Q: What does scalar-relativistic LDA give for an isolated As⁰–La⁰ atom pair (zero of energy at infinitely separated atoms, lowest electronic state obtained) (remark: not checked against measurements)?
A: The interatomic potential at 0.3 Å is 10788.2 eV, the interatomic potential at 0.35 Å is 7318.6 eV, the interatomic potential at 0.4 Å is 5030.1 eV, the interatomic potential at 0.45 Å is 3536.6 eV, the interatomic potential at 0.5 Å is 2575.7 eV and the interatomic potential at 0.6 Å is 1463.4 eV.